DFT results

formula	space group	theory	remark	ACFDT-RPA formation energy [eV per atom]
CaCo2Si2	I4/mmm	the RPA on formation and cohesion (on PBEsol's orbitals)	from ferromagnetic hcp Co	-0.52